formula & space group & case & theory & remark & result \\
\hline
alpha-TeO2 & P41212 & Pt on Te's site & r2SCAN with HSE06 band edges & not converged with the cell's size; spin-orbit coupling matters here, and is left out; less sure for a partly filled d or f shell; the carriers may be the host's own; a charge may not be stable; the host's gap may be too narrow & (−2/−4) charge transition level above the VBM 3.43 eV; (−2/−4) charge transition level below the CBM 0.74 eV \\
amorphous In-Zn oxide (In:Zn = 1:5) & - & O atom (bonded to 2 In and 2 Zn; 3.25 Å from the defect) at an O vacancy (charge 0; the missing O was bonded to 1 In and 3 Zn; nearest metals Zn at 1.7 Å, Zn at 1.7 Å, Zn at 1.7 Å, In at 2.5 Å and In at 3.4 Å) & r2SCAN & such values missed their lab check; a learned potential made the glass; the sign means little, as η is near 1 & ¹⁷O quadrupolar coupling constant C_Q -1.75 MHz; EFG tensor asymmetry 0.95 \\
thermal ALD of Mo on Mo(111) from MoO2I2, then O2 & - & doses: 10 Pa for 2 s then 100 Pa for 10 s, with 5 s purges & a mean-field microkinetic model on r2SCAN+rVV10//rev-vdW-DF2 (worse than guessing on published processes) & this model missed its lab check; a real surface may go on oxidising; saturation is unsure, as dense layers rebuild the surface; no growth of Mo, with solid MoO2 favoured; that may be false, as this functional puts deposition too far uphill & net per-cycle Mo growth at 100 °C 0.00 atoms/nm²; net per-cycle Mo growth at 200 °C 0.00 atoms/nm² \\
antipolar orthorhombic (Pbca) Hf0.5Zr0.5O2 with Sr on 6.25% of the cation sites and compensating vacancies on 3.12% of the O sites & - & clamped to the polar phase's (001) plane at -2% biaxial strain, in its own lowest orientation, one quasi-random Hf15Zr15Sr2O62 cell & PBEsol & not checked against measurements & min(a$_{pc}$, b$_{pc}$, c$_{pc}$) 4.939 Å; pseudocubic lattice parameter b$_{pc}$, with a$_{pc}$ ≤ b$_{pc}$ ≤ c$_{pc}$ 5.160 Å; length of the longest pseudocubic cell edge 5.273 Å \\